Calculated properties

crystal	system	theory	remark	result
aqueous cleavage of the Ga-O bond of Ga(OH)2(H2O)-OIn(OH)2(H2O) (a cluster model of an oxide of In, Ga, Zn or Sn, such as IGZO or ITO) by oxalic acid	3 additional explicit water molecules, 1 M etchant, pathway in which the metal first binds the incoming group	ωB97M-V/SMD//B3LYP-D4	this method missed its lab check; the metal has fewer neighbors than in many solids, so may react far more easily than its film; the metal may hold too few waters; ωB97M-V's barriers on metals are below measured ones; forms with a further bridge, which can be much lower, were left out	largest free energy barrier at 25 °C measured from the reactants or any preceding minimum 54.5 kJ/mol; log10 of the per-bond transition state theory rate in s⁻¹ at 25 °C in 1 M etchant 3.2
the aqueous cleavage of the Ge-O bond of Ge(OH)3-OSiH3 (a cluster model of SiGe's oxide) by OH⁻	6 further explicit waters, etchant at 1 mol/L, associative path	LC-ωPBE-D3(BJ)/SMD//B3LYP-D4	this method missed its lab check	largest free energy barrier at 25 °C measured from the reactants or any preceding minimum 31.4 kJ/mol; log10 of the per-bond transition state theory rate in s⁻¹ at 25 °C in 1 M etchant 7.3
the aqueous cleavage of the Zr-O bond of Zr(OH)3-OZr(OH)3 (a cluster model of ZrO2) by oxalic acid	3 further explicit waters, etchant at 1 mol/L, a path on which the metal first binds the new group	r²SCAN-D4/SMD//B3LYP-D4	this method missed its lab check; the metal has fewer neighbors than in many solids, so may react far more easily than its film; the metal may hold too few waters; ωB97M-V's barriers on metals are below measured ones; forms with a further bridge, which can be much lower, were left out	Gibbs energy of activation at 25 °C taken as the largest increase from the reactants or any preceding minimum on or off the reaction path 47.3 kJ/mol; log10 of the per-bond transition state theory rate in s⁻¹ at 25 °C in 1 M etchant 4.5
aqueous Al-As scission with OH⁻ as the etching species (AlCl₂(H₂O)-AsH₂ cluster for AlAs)	3 explicit H2O added, c(etchant) = 1 mol/L, alternative path other than the lowest found, hydrolysis	ωB97M-V/SMD//B3LYP-D4	this method missed its lab check; the metal has fewer neighbors than in many solids, so may react far more easily than its film; the metal may hold too few waters; ωB97M-V's barriers on metals are below measured ones	largest free energy barrier at 25 °C measured from the reactants or any preceding minimum 59.3 kJ/mol
aqueous Sc-O scission with HF₂⁻ as the etching species (ScCl₂(H₂O)-OSc(OH)₂(H₂O) cluster for Sc₂O₃)	3 additional explicit water molecules, 1 M etchant, pathway in which the metal first binds the incoming group	ωB97M-V/SMD//B3LYP-D4	this method missed its lab check; the metal has fewer neighbors than in many solids, so may react far more easily than its film; the metal may hold too few waters; ωB97M-V's barriers on metals are below measured ones; forms with a further bridge, which can be much lower, were left out	largest free energy barrier at 25 °C measured from the reactants or any preceding minimum 54.9 kJ/mol; log10 of the per-bond transition state theory rate in s⁻¹ at 25 °C in 1 M etchant 3.2
cleavage of the Si–Si bond in the Si cluster model Si(OH)₃-SiH₂SiH₃ by HF in water	3 additional explicit water molecules, 1 M etchant, associative mechanism	DLPNO-CCSD(T)/CBS//B3LYP-D4 plus ωB97M-V/SMD solvation	this method missed its lab check	largest free energy barrier at 25 °C measured from the reactants or any preceding minimum 75.2 kJ/mol; log10 of the per-bond transition state theory rate in s⁻¹ at 25 °C in 1 M etchant -0.4
H₃PO₄-mediated water attack that cleaves the Si–O bond of Si(CH₃)₂(OH)-OH (a molecular model of a low-κ organosilicate) in aqueous solution	microsolvated by 3 extra waters, 1 mol/L etchant, associative route, not the most favorable path found	r²SCAN-D4/SMD//B3LYP-D4	this method missed its lab check	largest free energy barrier at 25 °C measured from the reactants or any preceding minimum 82.5 kJ/mol
aqueous oxidation of the Ge-Si bond of Ge(OH)-Si at a corner of a ten-atom cage cut from silicon and capped with H, as on a (111) face, with Si elsewhere (a cluster model of SiGe) by H2O2	3 additional explicit water molecules, 1 M etchant, stepwise oxidation	ωB97M-V/C-PCM//B3LYP-D4	this method missed its lab check; ωB97M-V's barriers for Ge and SiGe are far above those from measured etch rates	largest free energy barrier at 25 °C measured from the reactants or any preceding minimum 85.4 kJ/mol; log10 of the per-bond transition state theory rate in s⁻¹ at 25 °C in 1 M etchant -2.2
aqueous cleavage of the Ge-Ge bond of GeH3-GeH3 (a cluster model of germanium) by F⁻ with NH4⁺	3 more waters included explicitly, 1 mol dm⁻³ etchant with its components already associated, proceeds directly with no adduct	LC-ωPBE-D3(BJ)/SMD//B3LYP-D4	this method missed its lab check; ωB97M-V's barriers for Ge and SiGe are far above those from measured etch rates	largest free energy barrier at 25 °C measured from the reactants or any preceding minimum 161.7 kJ/mol; log₁₀(k_TST/s⁻¹) per bond (25 °C, [preassociated etchant] = 1 M) -15.5
the aqueous cleavage of the Si-Si bond of SiF3-SiH2OH (a cluster model of silicon) by water	3 further explicit waters, in pure water, an alternative to the lowest path found, associative path	ωB97M-V/C-PCM//B3LYP-D4	this method missed its lab check	largest free energy barrier at 25 °C measured from the reactants or any preceding minimum 92.3 kJ/mol
Si-H bond oxidation by H₂O₂ together with HF in water, with the Si(OSiH₃)₂(SiH₃)-H cluster representing silicon's native oxide	microsolvated by 3 additional waters, 1 M etchant with its components preassociated, oxidation via a stepwise route	LC-ωPBE-D3(BJ)/SMD//B3LYP-D4	this method missed its lab check	largest free energy barrier at 25 °C measured from the reactants or any preceding minimum 144.9 kJ/mol; log₁₀(k_TST/s⁻¹) per bond (25 °C, [preassociated etchant] = 1 M) -12.6
hydrolytic cleavage of the Si-C linkage of SiF₃-CH₂NH₂ by H₃O⁺(aq) (cluster model, low-k film as deposited or plasma-treated)	microsolvated by 3 extra waters, 1 mol/L etchant, associative route, not the most favorable path found	PBE0-D3(BJ)/SMD//B3LYP-D4	this method missed its lab check	largest free energy barrier at 25 °C measured from the reactants or any preceding minimum 131.0 kJ/mol
SiF₃-NHSiH₃ + H₃PO₄ reaction in water (Si–N bond breaking, silicon nitride cluster model)	2 additional explicit water molecules, 1 M etchant, associative mechanism	PBE0-D3(BJ)/SMD//B3LYP-D4	this method missed its lab check; rough, as its top isn't a saddle; ωB97M-V's Si-N barriers are far below those from measured etch rates	Gibbs energy of activation at 25 °C taken as the largest increase from the reactants or any preceding minimum on or off the reaction path 41.6 kJ/mol; log10 of the per-bond transition state theory rate in s⁻¹ at 25 °C in 1 M etchant 5.5
scission of the hafnium–oxygen bond of Hf(OH)₃-OAl(OH)₂(H₂O), a cluster model of doped or mixed HfO₂, by HCl in water	3 more waters included explicitly, 1 mol dm⁻³ etchant with its components already associated, proceeds directly with no adduct	ωB97M-V/SMD//B3LYP-D4	this method missed its lab check; the metal has fewer neighbors than in many solids, so may react far more easily than its film; the metal may hold too few waters; ωB97M-V's barriers on metals are below measured ones; forms with a further bridge, which can be much lower, were left out	Gibbs energy of activation at 25 °C taken as the largest increase from the reactants or any preceding minimum on or off the reaction path 51.6 kJ/mol; log₁₀(k_TST/s⁻¹) per bond (25 °C, [preassociated etchant] = 1 M) 3.8
aqueous oxidation of the Si-Si bond of SiH(OH)-SiH2 in the ring SiH(OH)(SiH2)3 (a cluster model of amorphous silicon) by HO2⁻	3 additional explicit water molecules, 1 M etchant, stepwise oxidation	ωB97M-V/C-PCM//B3LYP-D4	this method missed its lab check	Gibbs energy of activation at 25 °C taken as the largest increase from the reactants or any preceding minimum on or off the reaction path 45.6 kJ/mol; log10 of the per-bond transition state theory rate in s⁻¹ at 25 °C in 1 M etchant 4.8
NH₃-assisted hydrolysis of the Si–N bond in the silicon nitride cluster model Si(NH₂)F₂-N(SiH₃)₂ in aqueous solution	microsolvated by 3 extra waters, 1 mol/L etchant, associative route, not the most favorable path found	ωB97M-V/SMD//B3LYP-D4	this method missed its lab check; ωB97M-V's Si-N barriers are far below those from measured etch rates	largest free energy barrier at 25 °C measured from the reactants or any preceding minimum 38.0 kJ/mol